First-principles data

trigonal ordered Zr₀.₅Ti₁.₅C (P3̄m1) | revTPSS | net spin moment: 0.00 μB per atom
orthorhombic Ga₃Sr₂ (Immm) | r2SCAN meta-GGA | net spin moment: 0.00 μB per atom